When a Zn atom (bonded to 4 O; 3.93 Å from the defect) at an O vacancy (charge 0; the missing O was bonded to 1 Ga and 3 Zn; nearest metals Ga at 1.6 Å, Zn at 1.8 Å, Zn at 1.8 Å, Zn at 3.1 Å and Ga at 3.4 Å) in amorphous InGaZnO4 (cooled at 3 K/ps) is calculated with HSE06 on r2SCAN geometries (remark: such values missed their lab check; a learned potential made the glass; the sign means little, as η is near 1), the ⁶⁷Zn quadrupole coupling constant (C_Q) is -20.1 MHz.